When Sc substituting for Pt in Pt2Al3 (P-3m1) (1 in 18) is calculated with PET-MAD-S 1.6 (machine-learned potential), the substitution energy is 3.85 eV.